{"formula": "LiNa₃S₂O₈", "sg": "No. 12", "xc": "a learned potential, harmonic, on a structure that the potential relaxed and DFT didn't", "lowest Γ-point optical phonon frequency from a machine-learned potential (negative if imaginary) [cm^-1]": 34, "highest Γ-point phonon frequency without LO-TO splitting (machine-learning potential) [cm^-1]": 1237, "phonon ω_min over cell-doubling q (ML potential, < 0 if imaginary) [cm^-1]": -26, "imaginary soft-mode frequency from an ML potential (most negative value, 0 if none) [cm^-1]": -26, "phonon ω_max (MLIP) [cm^-1]": 1272}